DFT results

With DFT (r2SCAN), we obtain for CoNiIr in C2/m a Ni NQCC (absolute value) of 6.52 MHz and a highest-frequency Ni NQR line of 3.43 MHz.